DFT results

DFT (r2SCAN) gives Na$_3$NpO$_6$ in P2$_1$/c, monoclinic a hole effective mass along [100] of 1.2 m_e, an out-of-plane hole effective mass (⊥ ab) of 13 m_e and an effective hole mass parallel to b of 14 m_e.

DFT (r2SCAN) predicts that Hg$_2$RbO$_2$ in P$\bar{1}$, triclinic has a m$_h$* (7° from a) of 0.95 m_e, a hole effective mass m$_h$* at 19° from the b* axis of 13 m_e and an out-of-plane hole effective mass (⊥ ab) of 26 m_e.

DFT (r2SCAN) predicts that Li$_6$Ge$_2$O$_7$ in P2$_1$/c, monoclinic has a m$_h$* (11° from a) of 5.0 m_e, an effective hole mass parallel to b of 6.0 m_e and an effective mass of holes at 11° to the ab-plane normal of 32 m_e.

r2SCAN+rVV10 predicts that NpNaKBr$_6$ in P$\bar{3}$1c, trigonal has a hole effective mass in the ab plane of 30 m_e and an effective mass of holes in the c direction of 4.7 m_e.

r2SCAN+rVV10 predicts that EuFr$_2$Cl$_4$ in I4/mmm, tetragonal has a hole effective mass in the ab plane of 14 m_e.

r2SCAN+rVV10 gives AgTlTe$_3$ in C2/c, monoclinic a hole mass m$_h$ at 8 degrees from [101] of 0.19 m_e, an effective hole mass parallel to b of 0.60 m_e and a hole mass m$_h$ at 15 degrees from [10$\bar{1}$] of 0.82 m_e.

DFT (r2SCAN) gives Cu$_3$Er$_2$CsSe$_5$ in Cmcm, orthorhombic a hole effective mass along [100] of 0.80 m_e, an effective mass of holes in the c direction of 1.1 m_e and an effective hole mass parallel to b of 2.0 m_e.

r2SCAN+rVV10 predicts that TaCaNaS$_4$ in P2$_1$/m, monoclinic has an effective hole mass parallel to b of 0.62 m_e, a hole mass m$_h$ at 16 degrees from [10$\bar{1}$] of 2.0 m_e and a hole mass m$_h$ at 7 degrees from [101] of 2.6 m_e.

r2SCAN+U+rVV10 gives TlCaTiBr6 in C2/c a hole mass m$_h$ at 13 degrees from [10$\bar{1}$] of 2.4 m_e, a hole mass m$_h$ at 21 degrees from [101] of 7.6 m_e and an effective hole mass parallel to b of 10 m_e.

r2SCAN+rVV10 predicts that C$_{12}$H$_{14}$N$_{10}$O in P$\bar{1}$, triclinic has a hole effective mass at 2° from the normal to the bc plane of 11 m_e, a m$_h$* (13° from b) of 30 m_e and an effective mass of holes at 17° to the ab-plane normal of 38 m_e.

r2SCAN+U gives Th2S3-type Ti2O3 in Pnma an effective hole mass parallel to b of 2.7 m_e, a hole effective mass along [100] of 3.0 m_e and an effective mass of holes in the c direction of 8.8 m_e.

r2SCAN+rVV10 gives Rb2MnSe2S in P-1 a hole mass m$_h$ at 2 degrees from [01$\bar{1}$] of 3.5 m_e, a hole effective mass at 12° from the normal to the bc plane of 28 m_e and a hole mass m$_h$ at 19 degrees from [011] of 37 m_e.

r2SCAN+U+rVV10 predicts that Fe$_2$KBr$_8$ in C2/m, monoclinic has an effective hole mass parallel to b of 1.1 m_e, a m$_h$* (2° from c) of 12 m_e and a hole effective mass at 2° from the normal to the bc plane of 36 m_e.

DFT (r2SCAN) predicts that Y4Zr3O12 in P-1 has a hole mass m$_h$ at 20 degrees from [1$\bar{1}$0] of 7.2 m_e, a m$_h$* (19° from c) of 11 m_e and a hole mass m$_h$ at 16 degrees from [110] of 15 m_e.

DFT (r2SCAN) predicts that Rb2Mg3O4 in C2/c has an effective hole mass parallel to b of 4.1 m_e, an effective mass of holes in the c direction of 10 m_e and a m$_h$* (⊥ bc plane) of 40 m_e.

DFT (r2SCAN) predicts that Cu$_2$LiF$_5$ in Cmcm, orthorhombic has a hole effective mass along [100] of 39 m_e and an effective hole mass parallel to b of 42 m_e.